Simulation summary

| Formula | Case | Method | Remark | ΔH_rxn(298 K) [eV] |
|---|---|---|---|---|
| the reaction Ru(acac)3(g) + 11/6 Al(CH3)3(g) → Ru(s) + 11/6 Al(acac)(CH3)2(g) + 2/3 CH3CHO(g) + 11/4 C2H4(g) + 5/6 CO2(g) | acac: acetylacetonate | ωB97M-V with measured sublimation enthalpies | this method missed its lab check | -3.07 |
| 5 MoF₆ (g) + 13 SiH₃CH₃ (g) → Mo₅Si₃ (s) + 10 SiF₃CH₃ (g) + 18 H₂ (g) + 3 CH₄ (g) | - | CCSD(T) with measured sublimation enthalpies and rev-vdW-DF2's formation energy of the solid | - | -53.10 |
| the reaction 1/3 [CuI]3(g) + 1/8 Si2H6(g) → Cu(s) + 1/4 SiI4(g) + 3/8 H2(g) | - | ωB97M-V with measured sublimation enthalpies | this method missed its lab check | -0.35 |
| reaction 3 MoF5(g) + 6 SiH3CH3(g) → Mo3Si(s) + 5 SiF3CH3(g) + 9 H2(g) + CH3(g) | - | CCSD(T) with measured sublimation enthalpies and rev-vdW-DF2's formation energy of the solid | - | -24.40 |
| reaction W((CH3)3CN)2(N(CH3)2)2(g) + 9 H2(g) → W(s) + 2 N2(g) + 12 CH4(g) | - | ωB97M(2) with measured sublimation enthalpies | the same calculation in ωB97M-V missed its lab check | -7.19 |
| reaction Ni(acac)2(g) + 2 SiH2Cl2(g) → NiSi(s) + 2 Hacac(g) + SiCl2(g) + 2 HCl(g) | Hacac: acetylacetone (enol), acac: acetylacetonate | ωB97M(2) with measured sublimation enthalpies and rev-vdW-DF2's formation energy of the solid | the same calculation in ωB97M-V missed its lab check | 1.98 |
| the reaction 2 Ni(dmap)2(g) + 13 Al(CH3)2Cl(g) → Ni2Al3(s) + 7/2 Al(dmap)(CH3)2(g) + 1/2 Al(dmap)Cl2(g) + 6 Al(CH3)Cl2(g) + 13/2 C2H2(g) + 13 H2(g) | dmap: 1-dimethylamino-2-propoxide | CCSD(T) with measured sublimation enthalpies and rev-vdW-DF2's formation energy of the solid | - | 8.36 |
| reaction Cu(hfac)(cod)(g) + 3 Al(CH3)3(g) → CuAl2(s) + Al(hfac)(CH3)2(g) + cod(g) + 7/3 CH3CCH(g) + 35/6 H2(g) | cod: 1,5-cyclooctadiene, hfac: hexafluoroacetylacetonate | ωB97M(2) with measured sublimation enthalpies and rev-vdW-DF2's formation energy of the solid | the same calculation in ωB97M-V missed its lab check | 4.13 |